Simulation summary

crystal & case & method & remark & result \\
\hline
amorphous InGaZnO4 of low density (5.24 g/cm³) & O atom (neighbours Ga at 1.85 Å (which has 4 O), In at 2.07 Å (5 O), Zn at 2.07 Å (5 O)), defect-free, quenched sample 2, 1 eV broadening, energy scale calibrated to ZnO's measured peak & r2SCAN with a full core hole & such values missed their lab check; a learned potential made the glass & rising-edge energy at 0.25 Mb in the O K-edge absorption spectrum 531.78 eV; absorption-weighted mean photon energy ⟨E⟩ at the O K edge from 528 to 548 eV 538.53 eV; E_peak of the O K-edge absorption (single peak) 535.1 eV \\
a-InGaZnO (In:Ga:Zn = 10:1:1) & O atom (neighbours Ga at 1.90 Å (which has 5 O), Zn at 2.07 Å (5 O), In at 2.20 Å (6 O), In at 2.27 Å (7 O)), non-defective cell, melt-quench realization 3, spectrum broadened by 1 eV, photon energies calibrated using the experimental ZnO peak & r2SCAN with half a core hole & such values missed their lab check; a learned potential made the glass & rising-edge energy at 0.25 Mb in the O K-edge absorption spectrum 531.72 eV; absorption-weighted mean photon energy ⟨E⟩ at the O K edge from 528 to 548 eV 539.03 eV; O K-edge XAS peak position (1st of 3 peaks) 535.4 eV; energy position of oxygen K-edge XANES peak 2 of 3 537.1 eV; O K-edge XAS peak energy E_peak (3rd of 3) 541.0 eV \\
amorphous In-Ga-Zn oxide (In:Ga:Zn = 2:1:1) & O atom (neighbours Ga at 1.89 Å (which has 4 O), In at 2.11 Å (6 O), Zn at 2.14 Å (4 O), In at 2.25 Å (6 O); 3.95 Å from the defect) at an O vacancy (charge +2; the missing O was bonded to 2 In, 1 Ga and 1 Zn; nearest metals Zn at 2.2 Å, Ga at 2.4 Å, In at 2.4 Å, In at 2.6 Å and Zn at 3.5 Å), 1 eV broadening, energy scale calibrated to ZnO's measured peak & r2SCAN with half a core hole & such values missed their lab check; a learned potential made the glass & rising-edge energy at 0.25 Mb in the O K-edge absorption spectrum 531.92 eV; absorption-weighted mean photon energy ⟨E⟩ at the O K edge from 528 to 548 eV 538.65 eV; O K-edge XAS peak position (1st of 4 peaks) 534.1 eV; energy position of oxygen K-edge XANES peak 2 of 4 535.6 eV; O K-edge XAS peak energy E_peak (3rd of 4) 537.5 eV; 4th peak energy in O K-XANES (of 4 peaks) 542.2 eV \\
amorphous In-Ga-Zn oxide (In:Ga:Zn = 4:2:3) & O atom (neighbours Ga at 1.82 Å (which has 4 O), Ga at 1.85 Å (4 O), In at 2.07 Å (5 O); 2.33 Å from the defect) at an O vacancy (charge +2; the missing O was bonded to 2 In, 1 Ga and 1 Zn; nearest metals Ga at 2.0 Å, In at 2.1 Å, In at 2.5 Å, Zn at 2.6 Å and Zn at 3.2 Å), 1 eV broadening, energy scale calibrated to ZnO's measured peak & LAK with a full core hole on r2SCAN geometries & such values missed their lab check; a learned potential made the glass & rising-edge energy at 0.25 Mb in the O K-edge absorption spectrum 532.43 eV; absorption-weighted mean photon energy ⟨E⟩ at the O K edge from 528 to 548 eV 538.98 eV; E_peak of the O K-edge absorption (single peak) 535.0 eV \\